Cd3ZnTe4 [I-42m] by r2SCAN+rVV10 and r2SCAN (remark: signs depend on the cell's orientation) -> piezoelectric charge coefficient d14 -3.2 pC/N, piezoelectric charge coefficient d36 -2.8 pC/N
Sr6Bi2O11 [P1] by DFT-r2SCAN (remark: signs depend on the cell's orientation) -> piezoelectric charge coefficient d11 0.0 pC/N, piezoelectric charge coefficient d12 0.0 pC/N, piezoelectric charge coefficient d13 0.0 pC/N, piezoelectric charge coefficient d14 -1.8 pC/N, piezoelectric charge coefficient d15 0.0 pC/N, piezoelectric charge coefficient d16 -2.4 pC/N
zinc-blende GaSb [F-43m] by r2SCAN+rVV10 and r2SCAN (remark: signs depend on the cell's orientation) -> piezoelectric charge coefficient d14 -5.1 pC/N [lab value: piezoelectric coefficient d14 2.9 pC/N (zincblende, 300 K)]
CaLaCrTaO6 [Pc] by r2SCAN+U and HSE06 (remark: signs depend on the cell's orientation) -> piezoelectric charge coefficient d31 0.4 pC/N, piezoelectric charge coefficient d32 1.0 pC/N, piezoelectric charge coefficient d33 -3.1 pC/N, piezoelectric charge coefficient d35 -0.4 pC/N
Ag2ScInS4 [I-4] by DFT-r2SCAN (remark: signs depend on the cell's orientation) -> piezoelectric charge coefficient d14 17.5 pC/N, piezoelectric charge coefficient d15 -0.7 pC/N, piezoelectric charge coefficient d31 -0.8 pC/N, piezoelectric charge coefficient d36 11.4 pC/N
VMoO5 (vanadyl molybdate) [Cm] by r2SCAN+U and HSE06 (remark: signs depend on the cell's orientation) -> piezoelectric charge coefficient d31 -2.4 pC/N, piezoelectric charge coefficient d32 1.7 pC/N, piezoelectric charge coefficient d33 -4.2 pC/N, piezoelectric charge coefficient d35 4.5 pC/N
MgP3O9 [Cc] by r2SCAN and HSE06 (remark: signs depend on the cell's orientation) -> piezoelectric charge coefficient d31 -2.3 pC/N, piezoelectric charge coefficient d32 -7.6 pC/N, piezoelectric charge coefficient d33 3.1 pC/N, piezoelectric charge coefficient d35 3.0 pC/N
Sr2B5O9(OH)·H2O [P1] by DFT-r2SCAN (remark: signs depend on the cell's orientation) -> piezoelectric charge coefficient d31 0.6 pC/N, piezoelectric charge coefficient d32 0.5 pC/N, piezoelectric charge coefficient d33 -1.4 pC/N, piezoelectric charge coefficient d34 -0.3 pC/N, piezoelectric charge coefficient d35 5.4 pC/N, piezoelectric charge coefficient d36 0.8 pC/N
SnV3O8 [P1] by PBEsol+U (remark: signs depend on the cell's orientation) -> piezoelectric charge coefficient d21 -0.5 pC/N, piezoelectric charge coefficient d22 -0.1 pC/N, piezoelectric charge coefficient d23 -0.3 pC/N, piezoelectric charge coefficient d24 -1.9 pC/N, piezoelectric charge coefficient d25 -0.4 pC/N, piezoelectric charge coefficient d26 2.5 pC/N
SrFeIrO6 [P312] by r2SCAN+U and PBEsol+U (remark: signs depend on the cell's orientation) -> piezoelectric charge coefficient d14 -17.3 pC/N, piezoelectric charge coefficient d22 -5.9 pC/N
trigonal Te [P3121] by r2SCAN+rVV10 and r2SCAN (remark: signs depend on the cell's orientation) -> piezoelectric charge coefficient d11 -61.5 pC/N, piezoelectric charge coefficient d14 38.3 pC/N [lab value: piezoelectric coefficient d14 50 pC/N (single crystal)]
4H-zinc selenide [P63mc] by DFT-r2SCAN (remark: signs depend on the cell's orientation) -> piezoelectric charge coefficient d15 -0.9 pC/N, piezoelectric charge coefficient d31 -0.3 pC/N, piezoelectric charge coefficient d33 0.3 pC/N